First-principles data

## Si-N bond breaking in silicon nitride (modeled by the cluster Si(NH2)(OH)2-N(SiH3)2) by an aqueous etchant of HF plus H3PO4, associative route in 1 M pre-associated etchant with 3 extra explicit solvent waters
ωB97M-V/C-PCM//B3LYP-D4 results
remark: this method missed its lab check
Gibbs energy of the product complex relative to the separated reactants (25 °C): -55.1 kJ/mol

## the aqueous cleavage of the Si-N bond of Si(OH)3-NHSiH3 (a cluster model of silicon nitride) by F⁻, 2 further explicit waters, etchant at 1 mol/L, associative path
r²SCAN-D4/SMD//B3LYP-D4 results
remark: this method missed its lab check
Gibbs energy of the product complex relative to the separated reactants (25 °C): -22.7 kJ/mol

## water-only wet step that hydrolyses the Si-O bond of SiF3-OSi(CH3)3 (silylated oxide or low-k film cluster model), associative pathway in pure water, 3 extra explicit H2O
PBE0-D3(BJ)/SMD//B3LYP-D4 results
remark: this method missed its lab check
Gibbs energy of the product complex relative to the separated reactants (25 °C): 23.9 kJ/mol

## wet-etch step in which H3PO4 in water breaks the Ge-O bond of the GeO2 cluster model GeCl(OH)2-OGeH3, 3 additional explicit H₂O, etchant at 1 mol L⁻¹, associative reaction path
ωB97M-V/SMD//B3LYP-D4 results
remark: this method missed its lab check
Gibbs energy of the product complex relative to the separated reactants (25 °C): 22.9 kJ/mol

## the aqueous cleavage of the Si-O bond of SiF3-OGa(OH)2(H2O) (a cluster model of a silicate of Ga) by water, 3 further explicit waters, in pure water, associative path
r²SCAN-D4/SMD//B3LYP-D4 results
remark: this method missed its lab check; includes the metal's uptake of water; the metal may hold too few waters; forms with a further bridge, which can be much lower, were left out
Gibbs energy of the product complex relative to the separated reactants (25 °C): -12.8 kJ/mol

## the aqueous cleavage of the Si-Sb bond of SiH2(OH)-SbH2 (a cluster model of antimony-doped silicon) by NH2O⁻, 3 further explicit waters, etchant at 1 mol/L, associative path
ωB97M-V/SMD//B3LYP-D4 results
remark: this method missed its lab check
Gibbs energy of the product complex relative to the separated reactants (25 °C): -84.2 kJ/mol

## the aqueous cleavage of the Ge-Ge bond of Ge(GeH3)(OH)2-GeH3 (a cluster model of germanium) by OH⁻, 1 further explicit water, etchant at 1 mol/L, associative path
PBE0-D3(BJ)/SMD//B3LYP-D4 results
remark: this method missed its lab check; with so few waters the separated reactants lie too high, so the etchant seems too reactive
Gibbs energy of the product complex relative to the separated reactants (25 °C): -3.6 kJ/mol

## the aqueous oxidation of the Ge-Si bond of GeH(OH)2-SiH3 (a cluster model of SiGe) by H2SO5, 3 further explicit waters, etchant at 1 mol/L, its parts already together, multistep oxidation
LC-ωPBE-D3(BJ)/SMD//B3LYP-D4 results
remark: this method missed its lab check
Gibbs energy of the product complex relative to the separated reactants (25 °C): -453.9 kJ/mol

## aqueous cleavage of the Ge-Ge bond of Ge(OH)2-Ge on an edge of a ten-atom cage cut from germanium and capped with H, as on a (100) face (a cluster model of germanium) by HF2⁻, 3 additional explicit H₂O, etchant at 1 mol L⁻¹, associative reaction path
r²SCAN-D4/SMD//B3LYP-D4 results
remark: this method missed its lab check
Gibbs energy of the product complex relative to the separated reactants (25 °C): 17.3 kJ/mol

## cleavage of the Si–O bond by aqueous H2PO4⁻ in the Si(OSiH3)(OH)2-OH cluster model of SiO2, 3 additional explicit H₂O, etchant at 1 mol L⁻¹, associative reaction path
ωB97M-V/SMD//B3LYP-D4 results
remark: this method missed its lab check
Gibbs energy of the product complex relative to the separated reactants (25 °C): -0.8 kJ/mol

## aqueous acid attack by H3O⁺ on cluster-modeled SiCN (SiF3-NHCH3) with hydrolytic Si-N bond rupture, 3 additional explicit H₂O, etchant at 1 mol L⁻¹, associative reaction path
DLPNO-CCSD(T)/CBS//B3LYP-D4 plus ωB97M-V/SMD solvation results
remark: this method missed its lab check; probably too high, as the hydronium must stay beside the bond
Gibbs energy of the product complex relative to the separated reactants (25 °C): -66.4 kJ/mol

## cleavage of the Y–O bond by aqueous HF2⁻ in the Y(OH)F(H2O)-OY(OH)2(H2O) cluster model of Y2O3, 3 additional explicit waters, etchant concentration 1 mol/L, via initial coordination of the entering group to the metal
LC-ωPBE-D3(BJ)/SMD//B3LYP-D4 results
remark: this method missed its lab check; includes the metal's uptake of water; the metal may hold too few waters; forms with a further bridge, which can be much lower, were left out
Gibbs energy of the product complex relative to the separated reactants (25 °C): -107.1 kJ/mol

## Si-Si bond cleavage in SiH(SiH3)2-SiH3 (a cluster model of silicon) by OH⁻ in aqueous solution, 2 additional explicit H₂O, etchant at 1 mol L⁻¹, associative reaction path
ωB97M-V/SMD//B3LYP-D4 results
remark: this method missed its lab check
Gibbs energy of the product complex relative to the separated reactants (25 °C): -63.7 kJ/mol

## aqueous cleavage of the Si-O bond of Si(OH)3-OAs(OH)2 (a cluster model of arsenic-doped oxide) by two HF, associative route in 1 M pre-associated etchant with 3 extra explicit solvent waters
ωB97M-V/C-PCM//B3LYP-D4 results
remark: this method missed its lab check
Gibbs energy of the product complex relative to the separated reactants (25 °C): 6.4 kJ/mol

## the aqueous cleavage of the Si-Si bond of Si(NH2)3-SiH3 (a cluster model of silicon-rich nitride) by OH⁻, 3 further explicit waters, etchant at 1 mol/L, associative path
ωB97M-V/C-PCM//B3LYP-D4 results
remark: this method missed its lab check
Gibbs energy of the product complex relative to the separated reactants (25 °C): -95.9 kJ/mol

## aqueous cleavage of the Si-Si bond of Si(OH)F-Si on an edge of a ten-atom cage cut from silicon and capped with H, as on a (100) face (a cluster model of silicon) by acid hydrolysis with H3O⁺, 3 additional explicit H₂O, etchant at 1 mol L⁻¹, associative reaction path
ωB97M-V/SMD//B3LYP-D4 results
remark: this method missed its lab check; probably too high, as the hydronium must stay beside the bond
Gibbs energy of the product complex relative to the separated reactants (25 °C): -52.4 kJ/mol

## Si-Si bond cleavage in SiH2(SiH3)-SiH3 (a cluster model of silicon) by F⁻ in aqueous solution, 6 additional explicit H₂O, etchant at 1 mol L⁻¹, associative reaction path
ωB97M-V/C-PCM//B3LYP-D4 results
remark: this method missed its lab check
Gibbs energy of the product complex relative to the separated reactants (25 °C): -35.0 kJ/mol

## aqueous cleavage of the Si-Si bond of SiH2-SiH2 in the ring SiH2(SiH2)5 (a cluster model of amorphous silicon) by F⁻, 3 additional explicit H₂O, etchant at 1 mol L⁻¹, associative reaction path
PBE0-D3(BJ)/SMD//B3LYP-D4 results
remark: this method missed its lab check
Gibbs energy of the product complex relative to the separated reactants (25 °C): 0.5 kJ/mol

## the aqueous cleavage of the Hf-O bond of Hf(OH)3-OTi(OH)3 (a cluster model of doped or mixed HfO2) by HCl, 3 further explicit waters, etchant at 1 mol/L, its parts already together, a path on which the metal first binds the new group
LC-ωPBE-D3(BJ)/SMD//B3LYP-D4 results
remark: this method missed its lab check; includes the metal's uptake of water; the metal may hold too few waters; forms with a further bridge, which can be much lower, were left out
Gibbs energy of the product complex relative to the separated reactants (25 °C): -62.9 kJ/mol

## the aqueous cleavage of the Si-N bond of Si(OH)3-NHSi(OH)3 (a cluster model of silicon nitride) by OH⁻ with N(CH3)4⁺, 3 further explicit waters, etchant at 1 mol/L, its parts already together, associative path
r²SCAN-D4/SMD//B3LYP-D4 results
remark: this method missed its lab check
Gibbs energy of the product complex relative to the separated reactants (25 °C): -78.2 kJ/mol

## wet-etch step in which HF in water breaks the In-P bond of the InP cluster model In(OH)2(H2O)-PH2, 3 additional explicit waters, etchant concentration 1 mol/L, via initial coordination of the entering group to the metal
ωB97M-V/C-PCM//B3LYP-D4 results
remark: this method missed its lab check; includes the metal's uptake of water; the metal may hold too few waters
Gibbs energy of the product complex relative to the separated reactants (25 °C): -16.0 kJ/mol

## Si–O bond breaking in SiF3-OTi(OH)3 (a cluster representing titanium silicate) via H3O⁺-assisted hydrolysis in water, 3 additional explicit H₂O, etchant at 1 mol L⁻¹, associative reaction path
r²SCAN-D4/SMD//B3LYP-D4 results
remark: this method missed its lab check; includes the metal's uptake of water; the metal may hold too few waters; forms with a further bridge, which can be much lower, were left out
Gibbs energy of the product complex relative to the separated reactants (25 °C): 17.8 kJ/mol

## Si–N bond scission by N(CH3)4⁺/OH⁻ in water for the Si(NH2)(OH)2-NH2 cluster model of silicon nitride, associative route in 1 M pre-associated etchant with 3 extra explicit solvent waters
ωB97M-V/SMD//B3LYP-D4 results
remark: this method missed its lab check
Gibbs energy of the product complex relative to the separated reactants (25 °C): -56.0 kJ/mol

## aqueous Si–Si hydrolysis of the silicon model cluster SiF3–SiH3, associative pathway in pure water, 3 extra explicit H2O
ωB97M-V/C-PCM//B3LYP-D4 results
remark: this method missed its lab check
Gibbs energy of the product complex relative to the separated reactants (25 °C): -89.2 kJ/mol

## aqueous oxidation of the Si-P bond of SiH2(OH)-PH2 (a cluster model of phosphorus-doped silicon) by H2SO5, stepwise oxidation mechanism, with 3 additional explicit waters, etchant as a preformed complex at 1 M
ωB97M-V/C-PCM//B3LYP-D4 results
remark: this method missed its lab check
Gibbs energy of the product complex relative to the separated reactants (25 °C): -420.5 kJ/mol

## aqueous Si-O scission with F⁻ as the etching species (Si(OSiH3)F2-OSiH3 cluster for SiO2), 2 additional explicit H₂O, etchant at 1 mol L⁻¹, associative reaction path
PBE0-D3(BJ)/SMD//B3LYP-D4 results
remark: this method missed its lab check
Gibbs energy of the product complex relative to the separated reactants (25 °C): -11.3 kJ/mol

## Ge–Ge bond scission in Ge(OH)3-GeH3 (Ge cluster model) by aqueous OH⁻ in the presence of N(CH3)4⁺, associative route in 1 M pre-associated etchant with 3 extra explicit solvent waters
ωB97M-V/C-PCM//B3LYP-D4 results
remark: this method missed its lab check
Gibbs energy of the product complex relative to the separated reactants (25 °C): -5.7 kJ/mol

## the aqueous cleavage of the Ge-O bond of GeH2(GeH3)-OH (a cluster model of germanium) by HF, 3 further explicit waters, etchant at 1 mol/L, associative path
r²SCAN-D4/SMD//B3LYP-D4 results
remark: this method missed its lab check
Gibbs energy of the product complex relative to the separated reactants (25 °C): 15.9 kJ/mol

## water-induced splitting of the Si–N linkage of SiF3-NHSi(OH)3 (a molecular model of silicon nitride) in aqueous media, associative pathway in pure water, 3 extra explicit H2O
LC-ωPBE-D3(BJ)/SMD//B3LYP-D4 results
remark: this method missed its lab check
Gibbs energy of the product complex relative to the separated reactants (25 °C): -51.3 kJ/mol

## the aqueous cleavage of the In-O bond of [In(OH)3-OSi(OH)3]⁻ (a cluster model of a silicate of In) by HF, 3 further explicit waters, etchant at 1 mol/L, a path on which the metal first binds the new group
PBE0-D3(BJ)/SMD//B3LYP-D4 results
remark: this method missed its lab check; includes the metal's uptake of water; the metal may hold too few waters; forms with a further bridge, which can be much lower, were left out
Gibbs energy of the product complex relative to the separated reactants (25 °C): -18.2 kJ/mol

## aluminum silicate model compound Si(OH)3-OAl(OH)2(H2O) undergoing H3PO4-facilitated Si–O hydrolysis in water, 3 additional explicit H₂O, etchant at 1 mol L⁻¹, associative reaction path
ωB97M-V/SMD//B3LYP-D4 results
remark: this method missed its lab check; includes the metal's uptake of water; the metal may hold too few waters; forms with a further bridge, which can be much lower, were left out
Gibbs energy of the product complex relative to the separated reactants (25 °C): -8.4 kJ/mol

## aqueous Si-N bond-breaking etch reaction between two HF molecules and the Si(NHSiH3)2(NH2)-NH2 cluster model of SiN_x, associative route in 1 M pre-associated etchant with 3 extra explicit solvent waters
r²SCAN-D4/SMD//B3LYP-D4 results
remark: this method missed its lab check
Gibbs energy of the product complex relative to the separated reactants (25 °C): -112.8 kJ/mol